| Compound | Space group | System | Method | Donor ionisation energy (E_C − E_D) [eV] | Acceptor level above the VBM [eV] | min(E_T − E_V, E_C − E_T) for the deepest defect level [eV] | Defect-related photoluminescence (PL) peak energy [eV] |
|---|---|---|---|---|---|---|---|
| MgB9N | R-3m | Fe-on-B substitution (FeB) | r2SCAN, against HSE06's band edges | 1.20 | 1.87 | 1.17 | 0.81 |